At the DFT-r2SCAN level, vanadium-site Er (Er_V) (12-fold site) in V₃B₂ (space group P4/mbm, no. 127) (1 in 18) shows a density of states within about 0.4 eV of the Fermi level of 0.450 states/eV per atom, a spin polarisation near the Fermi level of -2.30 %, a net spin moment of the cell of 3.277 μB and a largest spin moment on one atom of 2.969 μB.